Computed values

[HSE06] eulytite (bismuth orthosilicate), vanadium on the silicon site, substituted fraction x = 1/6: substitution energy = 1.23 eV
[mBEEF] hexagonal LaY2In6 (P6/mmm, No. 191), Y_i⁰, 27-atom supercell, referenced to the pure elements (remark: doubtful: it includes the strain energy of another functional's geometry): formation energy = 2.65 eV